First-principles data

derived from HSE06, and from the study of self-trapping (r2SCAN, with the carrier's self-interaction removed) run on NaBa3BiO6 in R-3c finished: calculated bandgap minus the depth of the self-trapped hole (STH) level = 1.84 eV